Calculated properties

Crystal; Case; Method; Remark; Vacuum work function [eV]
ZrTe5; nanosheet, +2.4% in-plane biaxial strain; PBEsol; doubtful; 4.55